Computed values

formula & space group & system & method & remark & result \\
\hline
MgIn6Sn2 & P-3m1 & (11-20) surface, 10.3 Å film & optB88-vdW & doubtful & N(E) within ~0.2 eV of EF 0.365 states/eV per atom \\
AlInSc & P-6m2 & - & LDA & - & N(E) within ~0.2 eV of EF 0.442 states/eV per atom; average Fermi velocity 4.850 10⁵ m/s \\